DFT results

We ran r2SCAN on MgGa2GeO6 [C2/c] and found that its effective electron mass at 7° to the ab-plane normal is 0.34 m₀, its electron effective mass along b is 0.35 m₀ and its electron m* at 7° relative to the a axis is 0.38 m₀.
When BaTe3 [P-421m] is calculated with r2SCAN+rVV10, the in-plane (ab) electron effective mass is 0.44 m₀ and the me*[001] is 1.2 m₀.
When KTlZnF4 [I4mm] is calculated with r2SCAN, the in-plane (ab) electron effective mass is 0.45 m₀ and the me*[001] is 48 m₀.
We ran r2SCAN+rVV10 on TlCu2ICl2 [P2_1/m] and found that its electron effective mass at 3° from [10−1] is 0.37 m₀, its electron effective mass along b is 0.47 m₀ and its electron effective mass at 3° from [101] is 0.65 m₀.
When KLiNp2Cl8 [P-1] is calculated with r2SCAN+rVV10, the effective mass of electrons at an angle of 4° to the crystallographic c axis is 15 m₀.
We ran r2SCAN on Li2SiOS2 [Cmc21] and found that its a-axis electron effective mass is 0.56 m₀, its me*[001] is 1.1 m₀ and its electron effective mass along b is 1.6 m₀.
We ran r2SCAN+rVV10 on C9H12O4 [P-1] and found that its effective mass of electrons at an angle of 5° to the crystallographic c axis is 2.2 m₀, its electron effective mass m* along a direction tilted 18° from the reciprocal axis a* is 7.3 m₀ and its electron effective mass at 24° from [110] is 24 m₀.
We ran r2SCAN+U+rVV10 on KLiVCl6 [C2] and found that its electron effective mass m* along a direction tilted 2° from the reciprocal axis a* is 4.6 m₀, its electron effective mass along b is 11 m₀ and its effective mass of electrons at an angle of 2° to the crystallographic c axis is 50 m₀.
When Cs4KCr3Cl12 [I4/mmm] is calculated with r2SCAN+U+rVV10, the in-plane (ab) electron effective mass is 1.3 m₀ and the me*[001] is 0.44 m₀.
When KYGe2Cl8 [P-1] is calculated with r2SCAN+rVV10, the electron effective mass at 7° from [11−1] is 0.69 m₀, the electron effective mass at 25° from [1−10] is 1.5 m₀ and the electron effective mass at 21° from [101] is 4.3 m₀.
When BiPoCl [P3m1] is calculated with r2SCAN+rVV10, the in-plane (ab) electron effective mass is 0.11 m₀ and the me*[001] is 0.36 m₀.
When BiTa7O19 [P6_322] is calculated with r2SCAN, the in-plane (ab) electron effective mass is 2.1 m₀ and the me*[001] is 10 m₀.
When AgBiSCl2 [Cmcm] is calculated with r2SCAN, the a-axis electron effective mass is 0.20 m₀, the me*[001] is 0.41 m₀ and the electron effective mass along b is 3.5 m₀.
We ran r2SCAN on CuAuGa2O4 [P-6m2] and found that its in-plane (ab) electron effective mass is 0.56 m₀ and its me*[001] is 0.35 m₀.
We ran r2SCAN+rVV10 on C12H16INO2S [P2_1] and found that its a-axis electron effective mass is 2.1 m₀ and its electron effective mass along b is 2.7 m₀.
We ran r2SCAN on KYTiO4 [Pbcm] and found that its me*[001] is 0.60 m₀ and its electron effective mass along b is 0.62 m₀.
We ran r2SCAN on FrCuO2 [Cmcm] and found that its me*[001] is 0.82 m₀, its a-axis electron effective mass is 8.2 m₀ and its electron effective mass along b is 33 m₀.
We ran r2SCAN on MnSiN2 [Pna2_1] and found that its me*[001] is 2.8 m₀, its electron effective mass along b is 3.5 m₀ and its a-axis electron effective mass is 4.1 m₀.
When SrAsS3 [P2_1/c] is calculated with r2SCAN+rVV10, the electron effective mass m* along a direction tilted 23° from the reciprocal axis a* is 0.80 m₀, the electron effective mass along b is 3.4 m₀ and the electron effective mass at 3° from [10−1] is 8.4 m₀.
When Ba3MgSb2O9 [P63/mmc] is calculated with r2SCAN, the in-plane (ab) electron effective mass is 0.45 m₀ and the me*[001] is 0.39 m₀.
We ran r2SCAN+rVV10 on C20H36N6NiS2 [P-1] and found that its effective mass of electrons at an angle of 3° to the crystallographic c axis is 34 m₀.
When Na3HoSc2Se6 [C2/m] is calculated with r2SCAN, the electron effective mass along b is 0.57 m₀, the electron m* at 5° relative to the a axis is 0.62 m₀ and the effective electron mass at 5° to the ab-plane normal is 1.1 m₀.
When Cs2KYBr6 [P2_1/c] is calculated with r2SCAN+rVV10, the electron effective mass perpendicular to the ab plane is 2.1 m₀, the electron effective mass along b is 3.5 m₀ and the a-axis electron effective mass is 4.4 m₀.
When Na3Bi [P-3c1] is calculated with r2SCAN+rVV10, the in-plane (ab) electron effective mass is 0.048 m₀ and the me*[001] is 0.070 m₀.